[DFT (r2SCAN)] KAsF6 (potassium hexafluoroarsenate(V)) in No. 148, (11-20) slab, 3.7 Å slab: mean nearest-neighbour distance = 1.862 Å, film thickness measured between the outermost atomic centers = 2.451 Å, shortest interatomic distance = 1.740 Å
[hybrid DFT (HSE06)] BiSbSTe2, neutral Sb-on-Te antisite (next to 2 Bi and 1 Sb) in a sheet, 20-atom cell (remark: doubtful): work function = 5.35 eV